First-principles data

Within r²SCAN+rVV10, a chemically disordered alloy of Cu0.875Ag0.125InSe2 (space group I-42d) is found to have a mixing energy of 2.8 meV/atom, an interaction parameter Ω of 0.101 eV per shared site, a mass per unit volume of 5.77 g/cm3 and a deviation from Vegard's law, (V − V_Vegard)/V_Vegard of -0.1 %. Within r2SCAN, a chemically disordered alloy of Sn0.244Zn0.756S (space group F-43m) (remark: The cell didn't keep the structure that is given, since its atoms moved up to 1.7 Å from their sites, so its values are those of a distorted form) is found to have a mixing energy of 23.1 meV/atom, an interaction parameter Ω of 0.250 eV per shared site, a mass per unit volume of 4.26 g/cm3 and a deviation from Vegard's law, (V − V_Vegard)/V_Vegard of -4.6 %. Within r2SCAN, a random alloy of ZnSe0.964O0.036 (space group F-43m) is found to have a mixing energy of 17.4 meV/atom, an interaction parameter Ω of 0.992 eV per shared site, a mass per unit volume of 5.31 g/cm3 and a deviation from Vegard's law, (V − V_Vegard)/V_Vegard of -0.2 %. Within r2SCAN, a random alloy of Cr0.25Fe0.75B4 (space group Pnnm) is found to have a mixing energy of -2.2 meV/atom, an interaction parameter Ω of -0.059 eV per shared site, a net spin magnetic moment per atom of 0.03 μB per atom, a mass per unit volume of 4.53 g/cm3 and a deviation from Vegard's law, (V − V_Vegard)/V_Vegard of 0.4 %. Within r2SCAN, a chemically disordered alloy of As0.5Ga1.5O3 (space group C2/m) (remark: The cell didn't keep the structure that is given, since its atoms moved up to 1.1 Å from their sites, so its values are those of a distorted form) is found to have a mixing energy of 65.7 meV/atom, an interaction parameter Ω of 0.876 eV per shared site, a mass per unit volume of 5.54 g/cm3 and a deviation from Vegard's law, (V − V_Vegard)/V_Vegard of -3.8 %. Within r2SCAN, a chemically disordered alloy of Y3Ga0.75Al0.25C (space group Pm-3m) is found to have a mixing energy of -4.3 meV/atom, an interaction parameter Ω of -0.116 eV per shared site, a mass per unit volume of 4.90 g/cm3 and a deviation from Vegard's law, (V − V_Vegard)/V_Vegard of -0.4 %. A chemically disordered alloy of Sr3Al2Sn1.5Si0.5 (space group Immm) was studied in r2SCAN, where its mixing energy equals 6.2 meV/atom, its interaction parameter Ω equals 0.116 eV per shared site, its mass per unit volume equals 3.90 g/cm3 and its deviation from Vegard's law, (V − V_Vegard)/V_Vegard equals 0.1 %. A chemically disordered alloy of LaRh0.75Lu0.25O3 (space group Pnma) was studied in r2SCAN, where its mixing energy equals 9.7 meV/atom, its interaction parameter Ω equals 0.258 eV per shared site, its mass per unit volume equals 7.86 g/cm3 and its deviation from Vegard's law, (V − V_Vegard)/V_Vegard equals -0.2 %.